ωB97M-V/SMD//B3LYP-D4 gives the TS3 structure on the In–As cleavage pathway of In(OH)₂(H₂O)-AsH₂ (a molecular model of InAs) reacting with HF in water (4 further explicit waters, etchant at 1 mol/L, a path on which the metal first binds the new group; at this point: In-As breaks) a In-As Wiberg bond order (bond to the leaving group) of 0.12, an intrinsic atomic orbital charge on the central In of 1.59 e and an intrinsic atomic orbital charge on the leaving As of 0.15 e.
ωB97M-V/SMD//B3LYP-D4 predicts that the first transition state in the aqueous cleavage of the In-As bond of In(OH)2(H2O)-AsH2 (a cluster model of InAs) by water (4 further explicit waters, in pure water, hydrolysis; at this point: H transfer) has a In-As Wiberg bond order (bond to the leaving group) of 0.73, an intrinsic atomic orbital charge on the central In of 1.42 e and an intrinsic atomic orbital charge on the leaving As of 0.09 e.
ωB97M-V/SMD//B3LYP-D4 gives the first transition state in the aqueous acid hydrolysis of the In-As bond of InCl₂(H₂O)-AsH₂ (a cluster model of InAs) with H₃O⁺ (3 further explicit waters, etchant at 1 mol/L, hydrolysis; at this point: 2 H transfers) a In-As Wiberg bond order (bond to the leaving group) of 0.79, an intrinsic atomic orbital charge on the central In of 1.13 e and an intrinsic atomic orbital charge on the leaving As of 0.12 e.